[r2SCAN] a-InGaZnO₄ cooled at a rate of 270 × 10¹² K/s, Zn atom (bonded to 4 O; to 5 O without the defect; 2.36 Å from the defect) at an O vacancy with one H 3.5 Å away (charge -1; as H on metal; the missing O was bonded to 1 In and 3 Zn; the metals nearest to the vacant site are In at 1.6 Å, In at 1.8 Å, Zn at 2.0 Å, Zn at 3.6 Å and In at 3.9 Å) (remark: such values missed their lab check; a learned potential made the glass; metals trap two of the electrons, and in HSE06 such forms are almost never as stable as charge +1; includes a lasting rearrangement of the glass): C_Q(⁶⁷Zn) = 25.2 MHz, electric field gradient asymmetry parameter = 0.66
[r2SCAN] amorphous In-Ga-Zn-O (In:Ga:Zn = 5:1:6), Zn atom (bonded to 4 O; 2.44 Å from the defect) at interstitial H (charge +1; as a hydroxyl; nearest metals Zn at 2.4 Å, Ga at 2.5 Å, In at 2.7 Å, In at 2.7 Å and In at 3.0 Å) (remark: such values missed their lab check; a learned potential made the glass; includes a lasting rearrangement of the glass): C_Q(⁶⁷Zn) = 14.0 MHz, electric field gradient asymmetry parameter = 0.83
[LAK on r2SCAN geometries] a-In-Zn-O (cation ratio In:Zn = 5:1), Zn atom (bonded to 4 O; to 5 O without the defect; 2.81 Å from the defect) at an O vacancy holding two H (charge +2; as one H on metal and a hydroxyl; the missing O was bonded to 3 In; nearest metals In at 2.0 Å, In at 2.3 Å, In at 2.7 Å, Zn at 2.8 Å and In at 3.5 Å) (remark: such values missed their lab check; a learned potential made the glass): C_Q(⁶⁷Zn) = 17.5 MHz
[HSE06 on r2SCAN geometries] amorphous In-Ga-Zn-O (In:Ga:Zn = 5:1:3), Zn atom (bonded to 4 O; 3.49 Å from the defect) at an O vacancy with one H 2.5 Å away (charge -1; as H on metal; the missing O was bonded to 2 In, 1 Ga and 1 Zn; the metals nearest to the vacant site are In at 1.8 Å, In at 1.9 Å, In at 2.7 Å, In at 3.3 Å and Ga at 3.6 Å) (remark: such values missed their lab check; a learned potential made the glass; it may ionize in a larger cell; metals trap two of the electrons, and in HSE06 such forms are almost never as stable as charge +1): C_Q(⁶⁷Zn) = 16.4 MHz